DFT results

Hf2Ge (I4/mcm), (211) surface
functional: PBEsol
E_surf: 2.1 J m⁻²

PtRh3(112) surface (I4/mmm)
functional: r²SCAN
E_surf: 2.1 J m⁻²

AlRhSc(101) surface (Pnma)
functional: r²SCAN
E_surf: 1.6 J m⁻²

Fe2P-type GePt2(21-31) surface
functional: r²SCAN
E_surf: 1.3 J m⁻²